First-principles data

Q: What does MACE-MPA-0 (machine-learned potential) give for ZrNbO4 in R-3m?
A: The bulk modulus is 260 GPa.